First-principles data

Within HSE06, N on O's site in amorphous Ga-Zn oxide (Ga:Zn = 5:1) (at an O site originally bonded to Ga at 1.80 Å, Ga at 1.83 Å, Zn at 2.03 Å) (remark: a learned potential made the glass; not checked against measurements, and a related check on crystals missed; one site in one model) is found to have a reaction energy for filling the oxygen vacancy with ½N2 (charge state 0 → -1, Fermi level at the CBM, negative if favorable) of 0.39 eV and a reaction energy for filling the oxygen vacancy with ½N2 (charge state +2 → -1, Fermi level at the CBM, negative if favorable) of -1.51 eV.

a substitutional nitrogen impurity (N_O) in amorphous In-Ga-Zn-O of composition In:Ga:Zn = 4:1:1 (site-averaged) was studied in DD-PBE0 (remark: a learned potential made the glass; not checked against measurements, and a related check on crystals missed; only 7 of 14 sites gave a value; the sites that gave a value needn't be typical), where its reaction energy for filling the oxygen vacancy with ½N2 (charge state 0 → -1, Fermi level at the CBM, negative if favorable) equals 0.71 eV.

a substitutional nitrogen impurity (N_O) in an amorphous oxide of In and Ga in the atomic ratio 1:2 (at the oxygen site bound to gallium at 1.89 and 2.10 Å and to indium at 2.21 and 2.24 Å prior to defect formation) was studied in HSE06 (remark: a learned potential made the glass; not checked against measurements, and a related check on crystals missed; one site in one model), where its reaction energy for filling the oxygen vacancy with ½N2 (charge state 0 → -1, Fermi level at the CBM, negative if favorable) equals -0.19 eV and its reaction energy for filling the oxygen vacancy with ½N2 (charge state +2 → -1, Fermi level at the CBM, negative if favorable) equals 0.14 eV.

a substitutional nitrogen impurity (N_O) in amorphous In-Ga-Zn-O of composition In:Ga:Zn = 5:1:6 (first coordination shell of the O site before defect formation: In 2.03 Å, Zn 2.05 Å, In 2.09 Å, Zn 2.44 Å) was studied in r²SCAN (remark: a learned potential made the glass; not checked against measurements, and a related check on crystals missed; one site in one model), where its reaction energy for filling the oxygen vacancy with ½N2 (charge state 0 → -1, Fermi level at the CBM, negative if favorable) equals 1.93 eV and its reaction energy for filling the oxygen vacancy with ½N2 (charge state +2 → -1, Fermi level at the CBM, negative if favorable) equals 1.99 eV.

a single N-for-O substitution in amorphous-phase In2O3 (site-averaged) was studied in HISS (remark: a learned potential made the glass; not checked against measurements, and a related check on crystals missed; the sites that gave a value needn't be typical), where its reaction energy for filling the oxygen vacancy with ½N2 (charge state 0 → -1, Fermi level at the CBM, negative if favorable) equals 0.47 eV and its reaction energy for filling the oxygen vacancy with ½N2 (charge state +2 → -1, Fermi level at the CBM, negative if favorable) equals 0.94 eV.

Within r²SCAN, a substitutional nitrogen impurity (N_O) in an amorphous oxide of In and Ga in the atomic ratio 1:1 (at the position of a host O atom formerly bound to Ga (1.85 Å), Ga (1.88 Å) and Ga (2.04 Å)) (remark: a learned potential made the glass; not checked against measurements, and a related check on crystals missed; one site in one model) is found to have a reaction energy for filling the oxygen vacancy with ½N2 (charge state 0 → -1, Fermi level at the CBM, negative if favorable) of -0.23 eV and a reaction energy for filling the oxygen vacancy with ½N2 (charge state +2 → -1, Fermi level at the CBM, negative if favorable) of 0.44 eV.

a substitutional nitrogen impurity (N_O) in amorphous In-Ga-Zn-O of composition In:Ga:Zn = 2:1:2 (first coordination shell of the O site before defect formation: Ga 1.94 Å, Zn 1.98 Å, Zn 1.99 Å, In 2.22 Å) was studied in HISS (remark: a learned potential made the glass; not checked against measurements, and a related check on crystals missed; one site in one model), where its reaction energy for filling the oxygen vacancy with ½N2 (charge state 0 → -1, Fermi level at the CBM, negative if favorable) equals -1.01 eV and its reaction energy for filling the oxygen vacancy with ½N2 (charge state +2 → -1, Fermi level at the CBM, negative if favorable) equals -1.73 eV.

a single F-for-O substitution in amorphous-phase Ga2O3 (at the position of a host O atom formerly bound to Ga (1.82 Å), Ga (1.91 Å) and Ga (1.95 Å)) was studied in HISS (remark: a learned potential made the glass; not checked against measurements; one site in one model), where its reaction energy for filling the oxygen vacancy with ½F2 (charge state 0 → +1, Fermi level at the CBM, negative if favorable) equals -3.85 eV and its reaction energy for filling the oxygen vacancy with ½F2 (charge state +2 → +1, Fermi level at the CBM, negative if favorable) equals -5.79 eV.

a single F-for-O substitution in amorphous-phase InGaZnO4 (fourfold O site in the pristine host, with Ga at 1.83 Å and In at 2.11, 2.18 and 2.27 Å) was studied in DD-PBE0 (remark: a learned potential made the glass; not checked against measurements; one site in one model), where its reaction energy for filling the oxygen vacancy with ½F2 (charge state 0 → +1, Fermi level at the CBM, negative if favorable) equals -4.02 eV and its reaction energy for filling the oxygen vacancy with ½F2 (charge state +2 → +1, Fermi level at the CBM, negative if favorable) equals -5.42 eV.

Cl on O's site in amorphous In-Ga-Zn oxide (In:Ga:Zn = 4:2:3) (at an O site originally bonded to In at 2.05 Å, In at 2.10 Å, In at 2.11 Å) was studied in HISS (remark: a learned potential made the glass; not checked against measurements; one site in one model), where its reaction energy for filling the oxygen vacancy with ½Cl2 (charge state 0 → +1, Fermi level at the CBM, negative if favorable) equals -1.20 eV and its reaction energy for filling the oxygen vacancy with ½Cl2 (charge state +2 → +1, Fermi level at the CBM, negative if favorable) equals -2.52 eV.

Within HSE06, a substitutional chlorine impurity (Cl_O) in an amorphous oxide of Ga and Zn in the atomic ratio 1:2 (O site originally coordinated by two Ga at 1.83 and 1.85 Å and one Zn at 1.99 Å) (remark: a learned potential made the glass; not checked against measurements; one site in one model; includes a lasting rearrangement of the glass) is found to have a reaction energy for filling the oxygen vacancy with ½Cl2 (charge state 0 → +1, Fermi level at the CBM, negative if favorable) of -1.58 eV and a reaction energy for filling the oxygen vacancy with ½Cl2 (charge state +2 → +1, Fermi level at the CBM, negative if favorable) of -3.17 eV.

Within HISS, a substitutional fluorine impurity (F_O) in amorphous In-Ga-Zn-O of composition In:Ga:Zn = 2:1:3 (on the O site with neighbors In (2.10 Å), In (2.10 Å), Zn (2.17 Å) and In (2.26 Å) in the pristine host) (remark: a learned potential made the glass; not checked against measurements; one site in one model) is found to have a reaction energy for filling the oxygen vacancy with ½F2 (charge state 0 → +1, Fermi level at the CBM, negative if favorable) of -5.20 eV and a reaction energy for filling the oxygen vacancy with ½F2 (charge state +2 → +1, Fermi level at the CBM, negative if favorable) of -4.84 eV.

a substitutional nitrogen impurity (N_O) in an amorphous oxide of In and Zn in the atomic ratio 1:3 (on a fourfold-coordinated O site with Zn (1.98, 2.03, 2.04 Å) and In (2.06 Å) neighbors in the pristine host) was studied in HSE06 (remark: a learned potential made the glass; not checked against measurements, and a related check on crystals missed; one site in one model), where its reaction energy for filling the oxygen vacancy with ½N2 (charge state 0 → -1, Fermi level at the CBM, negative if favorable) equals 1.17 eV and its reaction energy for filling the oxygen vacancy with ½N2 (charge state +2 → -1, Fermi level at the CBM, negative if favorable) equals 1.81 eV.

N on O's site in amorphous In-Ga-Zn oxide (In:Ga:Zn = 3:1:2) (at an O site originally bonded to Ga at 1.85 Å, Zn at 2.02 Å, Zn at 2.05 Å, In at 2.11 Å) was studied in r²SCAN (remark: a learned potential made the glass; not checked against measurements, and a related check on crystals missed; one site in one model), where its reaction energy for filling the oxygen vacancy with ½N2 (charge state 0 → -1, Fermi level at the CBM, negative if favorable) equals 1.01 eV and its reaction energy for filling the oxygen vacancy with ½N2 (charge state +2 → -1, Fermi level at the CBM, negative if favorable) equals 1.80 eV.

a substitutional nitrogen impurity (N_O) in amorphous In-Ga-Zn-O of composition In:Ga:Zn = 2:3:1 (O site originally coordinated by two Ga at 1.84 and 1.87 Å and one In at 2.07 Å) was studied in r²SCAN (remark: a learned potential made the glass; not checked against measurements, and a related check on crystals missed; one site in one model), where its reaction energy for filling the oxygen vacancy with ½N2 (charge state 0 → -1, Fermi level at the CBM, negative if favorable) equals 0.51 eV and its reaction energy for filling the oxygen vacancy with ½N2 (charge state +2 → -1, Fermi level at the CBM, negative if favorable) equals -0.58 eV.

Within HISS, a substitutional nitrogen impurity (N_O) in amorphous In-Ga-Zn-O of composition In:Ga:Zn = 2:1:1 (site-averaged) (remark: a learned potential made the glass; not checked against measurements, and a related check on crystals missed) is found to have a reaction energy for filling the oxygen vacancy with ½N2 (charge state 0 → -1, Fermi level at the CBM, negative if favorable) of -0.16 eV and a reaction energy for filling the oxygen vacancy with ½N2 (charge state +2 → -1, Fermi level at the CBM, negative if favorable) of -0.91 eV.